Calculated properties

In-Ga-Zn oxide (amorphous, 3:1:2 metal atomic ratio), O atom (bonded to 2 In and 2 Zn; 2.70 Å from the defect) at interstitial H (charge -1; as H on metal; nearest metals In at 1.8 Å, Zn at 2.0 Å, Ga at 2.7 Å, In at 2.8 Å and Zn at 2.9 Å); DFT (r2SCAN) (remark: not checked against measurements; a learned potential made the glass; usually not the lowest form at this charge; includes a lasting rearrangement of the glass; without the cell's charged background, about 0.2 eV higher per unit of positive charge; with the core hole its sign may differ); initial-state ΔBE(O 1s) vs. the O mean in the defect-free film: -0.38 eV; O 1s binding energy shift in the initial-state approximation, relative to the same atom without the defect: -0.18 eV
amorphous Si3N4 with areal densities of 4.3 × 10¹⁴ NH2/cm² and 4.3 × 10¹⁴ NH/cm², C atom (in a molecule with no bond to the surface; bonded to 3 C and Ru; one of 2 alike) of intact adsorbed Ru(EtCp)2, surface coverage 0.86 nm⁻²; r2SCAN+rVV10 (remark: one small patch, and a learned potential made the glass; the surface is metastable, as it has a lower form); lower end of the C–C bond-length range: 1.43 angstrom; longest C–C bond: 1.50 angstrom; d(C–Ru): 2.19 angstrom; height h above the top non-H atom of the adsorbate-free slab: 2.3 angstrom
OH adsorbed on Mo(110) precovered with 2.3 acac per nm², 1.75 nm² cell, acac: acetylacetonate; rev-vdW-DF2 (remark: the layer rearranges into a lower form than its reference); d_min(O–Mo), adsorbate O to surface Mo: 2.13 angstrom; intramolecular O–H bond length of the adsorbed species: 0.97 angstrom
a parallel bilayer of GaSe-type AlS on GaS in AbbA BccB stacking, sites lettered from the bottom, anions in capitals, strained to a common lattice; r2SCAN+rVV10 (remark: not checked against measurements); E_VBM − E_vac (top-side vacuum, k at 0.20 of Γ→K): -6.200 eV; layer-projected weight of the valence band maximum (VBM) on layer 1 from the bottom: 54 %; layer-projected weight of the valence band maximum (VBM) on layer 2 from the bottom: 46 %; E_CBM at M w.r.t. the vacuum above the top surface: -4.064 eV; CBM weight on layer 1 from the bottom: 6 %; CBM weight on layer 2 from the bottom: 94 %
(110) face of bare tantalum, ordered monolayer of the thiol C12H23F3S (R-SH → RS* + ½ H2, R = 12,12,12-trifluorododecyl); optB88-vdW on rev-vdW-DF2 geometries (remark: this kind of calculation missed its lab check); surface coverage that minimizes the energy per molecule (out of 3.26, 3.72 and 4.35): 3.26 molecules/nm²
cleavage of MoF6* into MoF5* + F* on a tetragonal MoSi2(112) slab terminated by Si and pre-covered by 6.5 CH3 per nm², slab area 1.24 × 10⁻¹⁴ cm² per cell; RPBE//rev-vdW-DF2 (remark: the layer has a lower arrangement that the search missed; the saddle has no imaginary mode on a rigid slab; the surface itself rearranges; the layer rearranges into a higher form than its reference, and a lower one may exist; may include a further rebuilding of the surface; the saddle is mainly another motion than the bond's breaking; the clean surface's value is doubtful); difference in gas-referenced transition-state energy between the covered and clean surfaces (covered − clean): 2.24 eV
Si2H6/Si-terminated NiSi2(111) with an Ni precoverage of 15.6 nm⁻², slab area 1.15 × 10⁻¹⁴ cm² per cell; r2SCAN+rVV10//rev-vdW-DF2 (remark: the same calculation in rev-vdW-DF2 missed its lab check on clean surfaces; the surface itself rearranges; an adsorbate has partly split; it binds differently on the clean surface); ΔΔE_ads vs. clean surface (positive = weaker binding): -3.04 eV
initially clean Ag(111) after adsorption of 27.8 H atoms per nm², removal of one surface atom as AgH(g), periodic surface cell, 0.86 nm² in area; rev-vdW-DF2//r2SCAN+rVV10 (remark: not checked against measurements; a rebuilt layer, which a real surface needn't reach; an upper bound); energy of removal at the most favourable site found, using surface ligands where any are needed: 2.74 eV
single Ru adatom at a square-microfaceted A step of Ru(0001) whose edge has Al in every third site; DFT-PBEsol (remark: the same calculation in r2SCAN+rVV10 missed its lab check on barriers; a lower route may have been missed; the added element's arrangement is assumed); upper-terrace diffusion barrier (hopping): 0.795 eV; step-edge diffusion barrier (hopping along the step's foot): 1.563 eV; descent saddle-point energy for the exchange mechanism, relative to the upper-edge adsorption site: 0.525 eV
cristobalite-like GeSe2 (I-42d, #122), Li_Ge; r2SCAN+rVV10 (remark: this charge state isn't settled); shortest Li–Se separation, defect charge +3: 2.59 angstrom; magnitude of the Li displacement from its lattice site for defect charge +3: 2.54 angstrom; shortest Li–Se separation, defect charge +2: 2.54 angstrom; magnitude of the Li displacement from its lattice site for defect charge +2: 2.55 angstrom; shortest Li–Se separation, defect charge +1: 2.59 angstrom; magnitude of the Li displacement from its lattice site for defect charge +1: 2.15 angstrom
Ce-substituted cubic SrTiO3 (Pm-3m) ([Ce] = 1.0×10²¹ cm⁻³, 6.25% of Sr sites), periodic neutral impurities, r2SCAN lattice of the undoped host, spin-orbit coupling neglected; TASK on r2SCAN geometries (remark: not checked against measurements; forms that distort the whole host were lower; one dopant per cell can't show mixed charge states); free-electron count per dopant: 1
Ba-doped antipolar orthorhombic Pbca Hf0.5Zr0.5O2 with 3.12% Ba on the cation sites and 1.56% charge-compensating O vacancies on the O sites, coherent with the (001) plane of the polar phase at +3% biaxial strain, in its own most stable orientation, one SQS supercell (Zr16Hf15BaO63); HSE06 on r2SCAN+rVV10 geometries (remark: not checked against measurements); relative energy with respect to the ferroelectric Pca2_1 film: -22.1 meV per formula unit
vitreous SnO2, reaction Sn-O + NH3 → Sn-NH2 + H-O of one molecule with one Sn-O bond, product state, one 2.04 Å Sn–O bond chosen for a low-energy product, attacked Sn bonded to 6 O, leaving O bonded to 2 Sn at 141° to the reacting bond; r2SCAN+rVV10 (remark: a learned potential made the glass; other bonds change too); leaving-group distance d(Sn–O_lg) at the attacked Sn: 4.02 angstrom; Sn–N distance (attacked atom to the molecule's N): 2.16 angstrom; interatomic distance between the reacting molecule's N and the migrating H: 2.75 angstrom; distance of the transferred hydrogen atom from the leaving oxygen atom: 1.01 angstrom
In interstitial in a-TaB2, relaxed from the largest voids, site-averaged; DFT (r2SCAN) (remark: this method missed its lab check; a learned potential made the glass; other atoms move most in some hops; single hops understate the barrier to diffusion); lowest single-hop migration barrier: 2.30 eV; E_sol at the saddle point of the easiest hop, referenced to bulk In: 6.03 eV
In-Ga-Zn oxide (amorphous, 1:2:1 metal atomic ratio), O atom (neighbours Ga at 1.85 Å (which has 4 O), Ga at 2.08 Å (5 O), In at 2.12 Å (5 O); 2.16 Å from the defect) at an O vacancy (charge +2; the missing O was bonded to 1 In and 3 Ga; nearest metals In at 2.0 Å, Ga at 2.3 Å, Ga at 2.3 Å, Ga at 2.6 Å and Ga at 3.4 Å), broadening width 1 eV, energies corrected to reproduce the experimental peak in ZnO; r2SCAN with a full core hole (remark: such values missed their lab check; a learned potential made the glass; includes a lasting rearrangement of the glass); oxygen K-edge photoabsorption onset (defined by σ reaching 0.25 Mb): 531.53 eV; normalized first moment of the O K-edge XAS spectrum over 528–548 eV: 538.44 eV; O K-edge XANES peak energy (peak 1 of 3): 534.3 eV; O K-edge NEXAFS peak energy (2nd peak out of 3): 537.6 eV; photon energy at the 3rd of 3 O K-edge absorption maxima: 546.7 eV
wurtzite AlN (P63mc), B on Al's site next to Hf on Al's site, charge 0, spin 1/2, about C1 symmetry, nucleus: Al with 4 N at 1.88 to 1.95 Å, 2.87 Å from the atom with the most spin; hybrid DFT (HSE06); spin-up minus spin-down electron count in the atom's Voronoi cell: 0.096 electrons; s-orbital spin population in the atom's PAW sphere: 0.001 electrons; atomic p spin population ρp (PAW sphere): 0.010 electrons; d-projected spin magnetization within the atom's PAW sphere: 0.010 electrons
gaseous WO2F2, name: difluorodioxotungsten; binary-encounter-Bethe (BEB) theory on G0W0 levels//ωB97X-D3(BJ) (remark: not checked against measurements); electron-impact TICS at 15 eV: 0.304 Å²; electron-impact TICS at 20 eV: 1.81 Å²; electron-impact TICS at 30 eV: 4.60 Å²; electron-impact TICS at 50 eV: 7.49 Å²; electron-impact TICS at 70 eV: 8.66 Å²; electron-impact TICS at 100 eV: 9.14 Å²
Ni2Si (Pnma, #62), Li_i diffusion, lattice constants ordered as b < a < c; DFT (r2SCAN); QTAIM charge of Li in the ground-state configuration: 0.80 e; magnetic moment of Li in the lowest-energy state: 0 μB; relaxation volume in the lowest-energy state: 13.5 Å^3; shortest Li–Ni interatomic distance in the most stable configuration: 1.93 angstrom; shortest Li–Si interatomic distance in the most stable configuration: 2.39 angstrom
bare alpha-Al2O3 (0001), N atom (bonded to 2 C and Si, and to Al of the surface; one of 2 alike) of intact adsorbed SiH2(NEt2)2, surface coverage 0.73 nm⁻²; PBEsol ΔSCF on r2SCAN+rVV10 geometries (remark: not checked against measurements; partly dissociated, with a bond stretched by over 18%); N 1s CLS vs. N bonded to 2 C and Si in gaseous SiH2[N(C2H5)2]2: -0.12 eV
galena (PbS) (Fm-3m), Nb on Pb's site; r2SCAN+rVV10 with HSE06 band edges + a hydrogenic model with r2SCAN's band mass (remark: spin-orbit coupling matters here, and is left out; less sure for a partly filled d or f shell; this method missed its lab check); charge-state transition level (3+/2+) referenced to the VBM: 0.80 eV; charge-state transition level (3+/2+) under the CBM: 0.01 eV; charge-state transition level (2+/+) referenced to the VBM: 0.80 eV; charge-state transition level (2+/+) under the CBM: 0.00 eV; charge-state transition level (+/0) referenced to the VBM: 0.80 eV; charge-state transition level (+/0) under the CBM: 0.00 eV
TiSi2 (Fddd, #70), chlorine atoms randomly occupying silicon lattice sites, 9% of Si sites, equivalent to 6.2 per 100 total lattice sites; r2SCAN on PBEsol geometries; N(EF): 0.33 states/(eV atom)
a-SiO2 (4.1 OH/nm²), surface O atom (bonded to Si, and to Sn of the adsorbate; 0.1 Å above the adsorbate-free surface's top heavy atom; one of 2 alike) beside the adsorbed product of the step O-H* + O-SnCl3* → (O)2SnCl2* + HCl (earlier: SnCl4 binds at O-H and loses Cl as HCl), surface coverage 0.69 nm⁻²; r2SCAN on r2SCAN+rVV10 geometries (remark: one small patch, and a learned potential made the glass; the surface is metastable, as it has a lower form; the product may have lower forms); ground-state Bader charge of O: -1.43 e; O Bader charge (core-hole state, incl. hole charge): -0.81 e; range of initial-state O 1s core-level shifts among like atoms (max − min): 0.15 eV
H interstitial in the interfacial region of amorphous SiO2 on the (-201) surface of β-Ga2O3, on the a-SiO2 side, 1.6 Å from interface 2, bonds: 1 O at charge +1, 1 Ga at charge -1; TASK (remark: one site in one model; the H stays a proton, with its electrons on the stack's own atoms; not converged with the cell's size; its depth differs with its charge; the same calculation in HSE06 missed its lab check); U_eff = E(q+1) + E(q−1) − 2E(q) at q = 0: -4.85 eV
In-Ga-Zn oxide (amorphous, 2:1:2 metal atomic ratio), O atom (bonded to 2 In, 1 Ga and 1 Zn; 3.61 Å from the defect) at interstitial H (charge -1; as a hydroxyl; nearest metals Zn at 2.3 Å, Zn at 2.4 Å, In at 2.4 Å, Zn at 2.5 Å and Ga at 3.3 Å); DFT (r2SCAN) (remark: not checked against measurements; a learned potential made the glass; it may ionize in a larger cell; metals trap two of the electrons, and in HSE06 such forms are almost never as stable as charge +1; without the cell's charged background, about 0.2 eV higher per unit of positive charge; with the core hole its sign may differ); initial-state ΔBE(O 1s) vs. the O mean in the defect-free film: 0.66 eV; O 1s binding energy shift in the initial-state approximation, relative to the same atom without the defect: -0.01 eV
a-InGaO (In:Ga = 3:1), In atom (bonded to 5 O at 2.11 to 2.22 Å), non-defective cell, melt-quench realization 6; r2SCAN with semicore states (remark: such values missed their lab check, which had only other elements; a learned potential made the glass); indium-115 quadrupolar coupling C_Q: 232 MHz
(111) BaF2, ligand transfer F* + AlCl(CH3)2 → CH3* + AlFCl(CH3), which hands CH3 to a top Ba atom (originally bonded to 7 F), periodic surface cell, 1.48 nm² in area; r2SCAN+rVV10; interatomic C-Ba distance in the activated complex (bond made by the reaction): 3.10 angstrom; interatomic Al-F distance in the activated complex (bond made by the reaction): 1.68 angstrom; aluminum-carbon distance in the transition-state geometry, for the bond that breaks: 2.90 angstrom; F–Ba separation at the saddle point (shortest of 3 bonds broken in the reaction): 3.03 angstrom; F–Ba separation at the saddle point (longest of 3 bonds broken in the reaction): 5.38 angstrom; minimum possible magnitude of the TS imaginary frequency: 158 cm⁻¹
diamond cubic Si (Fd-3m, #227), Zn_Si-Ni_i complex, charge 0, spin 1, about C3v symmetry, nucleus: Zn with 4 Si at 2.26 to 2.52 Å and 1 Ni at 2.30 Å, part of the defect, 2.3 Å from the atom with the most spin; DD-PBE0 on HSE06 geometries (remark: the ground state is unsure); eQV_zz/h (⁶⁷Zn): -46.2 MHz; spin-up minus spin-down electron count in the atom's Voronoi cell: 0.173 electrons
zinc-blende BAs, Ti_B, N↑ − N↓ equivalent to 0 μB at q = +1 and 1 μB at q = 0, higher-lying local minimum at q = 0; DFT (r2SCAN) (remark: it has rearranged away from the named sites; other motions may carry the capture; such barriers missed their lab check, and real ones can be far lower); non-radiative electron-capture barrier by Marcus theory, starting from charge state +1: 0.48 eV
Bi impurity at the Σ7 (321)[-111] symmetric tilt grain boundary of face-centered cubic Cu, on the Cu site under the strongest compression, 1 solute/0.96 nm²; DFT (r2SCAN) (remark: this method missed its lab check); solute segregation energy, referenced to a substitutional site in bulk Cu (negative values favour segregation): -0.42 eV
Ti in place of one Ni atom 1.4 Å below the Al-terminated NiAl(100) surface; rev-vdW-DF2 (remark: this method missed its lab check on pure metals; metastable, as a structure with a displaced host atom lies lower); energy change on moving the impurity to this site from an equivalent site 4.3 Å below the surface: -0.68 eV
Rh (Fm-3m, #225), interstitial-interstitial C–O complex, supercell with 108 lattice sites; PBEsol on rescaled r2SCAN geometries (remark: not checked against measurements; may not be converged with the cell's size; only an order of magnitude, with no vibrational entropy); equilibrium log₁₀[c_pair/(c1 c2)] in dilute solution at 100 °C (c1 and c2 for unpaired atoms, all concentrations per host atom): 1.4; equilibrium log₁₀[c_pair/(c1 c2)] in dilute solution at 400 °C (c1 and c2 for unpaired atoms, all concentrations per host atom): 1.3
perovskite BaTiO3:Nd,Al (3 Nd_Ba + 3 Al_Ti per 8 f.u.), one special quasirandom structure, stress-free, space group P1, pseudo-cubic axes ordered a ≤ b ≤ c; r2SCAN+rVV10 (remark: not checked against measurements); a: 3.891 angstrom; b: 3.906 angstrom; c-axis length: 3.912 angstrom; V/Z: 59.46 Å^3; avg. ∠M–X–M (X = anion linking MX₆ octahedra): 174.3 °